adsorbate-free Ni(111), surface Ni atom (bonded to 9 Ni, and to Cl of the adsorbate; level with the adsorbate-free surface's top heavy atom; one of 3 alike) beside reacted MoO2Cl2 (split into ClMoO2 (on Ni) and Cl (on Ni)), adsorbate coverage of 1.20 per nm² / r2SCAN ΔSCF on r2SCAN+rVV10 geometries (remark: its lab check passed, but had no case like this; its calibration, in a metal, may not carry over; other products may be lower; about the mean of a spin-split line) / Ni 2p3/2 binding energy (referenced to the Fermi level, calibrated to one measured line) 851.93 eV
pristine NiSi(010) in the Pnma setting with b as the smallest lattice parameter, surface Ni atom (bonded to 5 Si, and to B of the adsorbate; 0.1 Å below the adsorbate-free surface's top heavy atom) beside intact adsorbed BH3, adsorbate coverage of 0.89 per nm² / r2SCAN ΔSCF on r2SCAN+rVV10 geometries (remark: its lab check passed, but had no case like this; the thin slab distorts; the surface is metastable, as it has a lower form; its calibration, in a metal, may not carry over) / Ni 2p3/2 binding energy (referenced to the Fermi level, calibrated to one measured line) 853.12 eV